DFT (r2SCAN) run on Al12 Hf35 N25 [C2/m] finished: B0 = 200 GPa
DFT (r2SCAN) run on Ca1 Cu6 La2 [P6/mmm] finished: formation enthalpy = -0.15 eV per atom
DFT (r2SCAN) run on Ga4 Ge5 La2 Lu10 Mg9 O48 Ta2 [I-4], (110) facet (remark: may be polar) finished: E_surf = 1.51 J m⁻²
DFT (r2SCAN) run on Hf5 N4 Zn2 [P6_3/mmc] finished: net spin moment = 0.00 μB per atom